DFT results

* gaseous SnF4(CO)⁻, doublet, in loosely held pieces, anion of: carbonyltetrafluorotin: ωB97X-D3(BJ) minimum Sn-F distance 1.951 Å, d(Sn–C) 3.909 Å
* gaseous SnF4(PH3)⁺, doublet, in loosely held pieces, cation of: tetrafluoro(phosphine)tin: ωB97X-D3(BJ) minimum Sn-F distance 1.863 Å, d(Sn–P) 4.271 Å
* gaseous SnF4(NHMe2)⁺, doublet, in loosely held pieces, cation of: (dimethylamine)tetrafluorotin: ωB97X-D3(BJ) minimum Sn-F distance 1.867 Å, d(Sn–N) 4.695 Å
* gaseous SnF3(OH)⁻, doublet, anion of: trifluoro(hydroxo)tin: ωB97X-D3(BJ) minimum Sn–F distance between central atom and ligand 1.961 Å, max. central atom-ligand distance d(Sn-F) 2.045 Å, d(Sn–O) 1.990 Å, minimum bond angle θ(F–Sn–F) 95 deg, largest angle subtended at Sn by two F atoms 166 deg, narrowest F–Sn–O angle 90 deg
* gaseous SnF4(PMe3)⁻, doublet, anion of: tetrafluoro(trimethylphosphine)tin: ωB97X-D3(BJ) minimum Sn–F distance between central atom and ligand 1.984 Å, max. central atom-ligand distance d(Sn-F) 2.045 Å, d(Sn–P) 2.806 Å, minimum bond angle θ(F–Sn–F) 90 deg, largest angle subtended at Sn by two F atoms 160 deg, narrowest F–Sn–P angle 71 deg